Simulation summary

Task: estimate the r2SCAN+rVV10 result for a single Cl2 molecule on freestanding single-layer h-BN with a 13-atom pore of the three rings around one B, its 9 edge atoms each terminated by one H (in the van der Waals well).
Answer: perpendicular distance d of the centre of mass from the sheet's central plane 0.01 Å, COM-to-defect-center distance projected onto the sheet plane 0.01 Å, tilt angle of the molecular axis from the sheet normal 3 deg, Bader charge q of the molecule 0.01 e, smallest separation between chlorine in the molecule and hydrogen in the sheet 3.01 Å and r_ClCl of the molecule 1.983 Å